First-principles data

r2SCAN+U+rVV10 predicts that Zn2WO4 (zinc tungsten oxide) [C2/c] has an elongation of the equilibrium crystal habit of 1.8, an equilibrium crystal shape (ECS) flatness of 1.3, a fraction of the Wulff shape covered by the predominant {hkl} family of 37 %, an average surface energy γ_avg of the Wulff particle of 0.64 J/m2, a 5 nm particle formation energy of -1.628 eV atom⁻¹ and a sphericity (Wulff construction) of 0.859.